Computed values

1. rhodium (111) surface with adsorbed CO, 1.01 nm² cell: RPBE//rev-vdW-DF2 mean energy of adsorption per adsorbed species at 1.0 nm⁻² (more negative = stronger binding, zero = unbound) -1.58 eV, mean energy of adsorption per adsorbed species at 4.0 nm⁻² (more negative = stronger binding, zero = unbound) -1.54 eV, mean energy of adsorption per adsorbed species at 6.0 nm⁻² (more negative = stronger binding, zero = unbound) -1.49 eV, mean energy of adsorption per adsorbed species at 7.9 nm⁻² (more negative = stronger binding, zero = unbound) -1.46 eV, mean energy of adsorption per adsorbed species at 9.9 nm⁻² (more negative = stronger binding, zero = unbound) -1.35 eV, mean energy of adsorption per adsorbed species at 11.9 nm⁻² (more negative = stronger binding, zero = unbound) -1.25 eV